Simulation summary

We ran r²SCAN molecular dynamics on one impact of a neutral 25 eV Ar atom on hydroxylated monoclinic HfO2(-111), with 2.3 terminal OH and 2.3 bridging OH per nm², after 4.6 exchanges per nm² of OH for Cl (incident along the normal, on a line that passes 0.71 Å from Cl 1.5 Å above the top and 0.86 Å from Hf 0.8 Å below the top, slab at 0 K, depths below the host's highest atom, negative above it) (remark: one trajectory, not a mean) and found that its gain in potential energy (at 219.7 fs) is 11.43 eV.

When the recoil ejection of Br from the surface of surface obtained by adding 6.8 HBr units per nm² to clean Si(100) with p(2×2) dimer buckling (T = 0 K, cell area A = 1.18 nm², E_recoil = 4.076 eV, outward and ⊥ surface, outermost Br bound to 1 surface Si, single trajectory) is calculated with r²SCAN molecular dynamics (remark: may be off, as the trajectory didn't conserve energy well), the gain in potential energy (at 18.39 fs) is 0.49 eV, the gain in potential energy (at 35.99 fs) is 0.94 eV, the gain in potential energy (at 57.99 fs) is 1.34 eV, the gain in potential energy (at 88.79 fs) is 2.26 eV, the gain in potential energy (at 126.19 fs) is 3.04 eV and the gain in potential energy (at 394.59 fs) is 3.13 eV.